First-principles data

monoclinic BiTlO2 in P2/c, monoclinic / HSE06 with spin-orbit coupling / valley splitting at the valence band maximum (HSE06) 0.000 meV / HSE06 Rashba fraction of the CBM spin texture 0.00 % / HSE06 Rashba fraction of the VBM spin texture 0.00 %
RuO4 in C2/c / HSE06 with spin-orbit coupling / valley splitting at the valence band maximum (HSE06) 0.000 meV / HSE06 Rashba fraction of the CBM spin texture 0.00 % / HSE06 Rashba fraction of the VBM spin texture 0.00 %
β-SnS in Cmcm / HSE06 with spin-orbit coupling / valley splitting at the valence band maximum (HSE06) 0.000 meV
trigonal BiMgK3CN2 in P3m1, trigonal / HSE06 with spin-orbit coupling / valley splitting at the valence band maximum (HSE06) 0.000 meV / HSE06 Rashba fraction of the CBM spin texture 0.00 % / HSE06 Rashba fraction of the VBM spin texture 0.00 %